DFT results

Within r²SCAN, substitutional zinc on the platinum site (Zn_Pt) in rhombohedral Cu4Pt3 in R3 (dopant: Zn, 8.33%) is found to have a lattice constant a of 7.003 Å, a lattice constant c of 6.533 Å, a mean distance from the doped site to its 12 nearest neighbours of 2.643 Å and a change in volume per atom of -0.743 %.